[r²SCAN+rVV10//rev-vdW-DF2] the reaction cyclo[C(CH2)CHCHCHCHCH]* + O* → cyclo[C(CH)CHCHCHCHCH]* + OH* on Mo(110) (remark: the same calculation in rev-vdW-DF2 missed its lab check): activation barrier from reactants adsorbed at infinite separation = 1.57 eV
[r²SCAN+rVV10//rev-vdW-DF2] the reaction CH3C(O)CHC(CH2)O* + O* → CH2C(O)CHC(CH2)O* + OH* on Rh(111) (remark: the same calculation in rev-vdW-DF2 missed its lab check; the barrier may be too low, as DFT didn't follow the whole path; the slab's lower magnetic state isn't used): activation barrier from reactants adsorbed at infinite separation = 0.89 eV
[r²SCAN+rVV10//rev-vdW-DF2] the reaction cyclo[C(CH(CH2)2)CCHC(CH3)(O)CCH]* + O* → cyclo[C(CH(CH)(CH2))CCHC(CH3)(O)CCH]* + OH* on Ru(10-15) (remark: the same calculation in rev-vdW-DF2 missed its lab check): activation barrier from reactants adsorbed at infinite separation = 1.72 eV
[RPBE//rev-vdW-DF2] the reaction Cu(hfac)2* + O* → Cu(CF3C(O)CC(CF3)O)(hfac)* + OH* on Cu(111), hfac: hexafluoroacetylacetonate: activation barrier from reactants adsorbed at infinite separation = 1.37 eV
[optB88-vdW//rev-vdW-DF2] elementary step WOF4* + Al* → WOF3* + AlF* on W(110) (remark: the same calculation in rev-vdW-DF2 missed its lab check; the path may rise further; only an estimate, as no saddle converged): activation barrier from reactants adsorbed at infinite separation = 0.01 eV
[RPBE//rev-vdW-DF2] elementary step CH3NC(CH3)NC* + O* → CH2NC(CH3)NC* + OH* on Ir(111): activation barrier from reactants adsorbed at infinite separation = 1.37 eV